First-principles data

Na$_3$LiH$_4$S$_4$ [P1] | r²SCAN (remark: doubtful) | orientationally averaged effective hole mass (harmonic average): 1.500 m_e
Mg2HgSTe2 [Imm2] | TASK | orientationally averaged effective hole mass (harmonic average): 0.473 m_e
K$_2$TlCl$_3$ [Immm] | DFT-LDA (remark: doubtful) | orientationally averaged effective hole mass (harmonic average): 1.002 m_e
Ba$_2$Mg$_2$O$_2$SeTe [P3m1] | SOGGA | orientationally averaged effective hole mass (harmonic average): 0.477 m_e
BaSrPb$_2$Sb$_2$O [Imm2] | r²SCAN | orientationally averaged effective hole mass (harmonic average): 0.311 m_e | Γ-point frequency of the computational cell's topmost phonon branch: 292.1 cm-1
AsNbO$_4$ [I4$_1$/a] | GGA-PBEsol | orientationally averaged effective hole mass (harmonic average): 1.003 m_e
CsK$_2$Ag$_3$Sb$_2$ [R-3m] | r²SCAN+D3(BJ)-ATM (remark: doubtful) | orientationally averaged effective hole mass (harmonic average): 0.561 m_e
PbMgSnSe3 [Imm2] | revTPSS (remark: doubtful) | orientationally averaged effective hole mass (harmonic average): 0.191 m_e